Computed values

Q: What does r2SCAN with semicore states give for a Ga atom (bonded to 4 O at 1.83 to 1.88 Å) (the higher in coupling of 2 such) in low-density a-InGaZnO4 (ρ = 4.75 g/cm³) (defect-free, melt-quenched sample 3) (remark: such values missed their lab check; a learned potential made the glass; the sign means little, as η is near 1)?
A: The quadrupole coupling C_Q of ⁷¹Ga is -18.5 MHz.